Calculated properties

r²SCAN+rVV10 run on bilayer of α-In2Se3-type Al2Te3 (fourfold side down) on α-In2Se3-type Al2Te3 (fourfold side up) midway between AcBbA BcCaB and AcBbA CaAbC stacking, sites lettered from the bottom, anions in capitals (remark: not checked against measurements) finished: interlayer sliding energy measured from the AcBbA BcCaB registry = 17.06 meV per unit cell, interlayer spacing d (between the facing atomic planes) = 3.751 Å